Simulation summary

Crystal	Case	Functional	Remark	Shortest B-Mo distance from the solute [Å]	Bader charge of the B solute [e]
boron at the coincidence-lattice interface of molybdenum (110) with the (0001) face of β-phase Si3N4	energetically preferred site, 1.05 nm² of interface per solute atom, 15:2 surface cells matched at 19.5°, mismatch strain of 3.6% and 1.5% taken up by Si3N4	r2SCAN	an idealized interface, with no sites tried inside the Si3N4	2.07	-1.07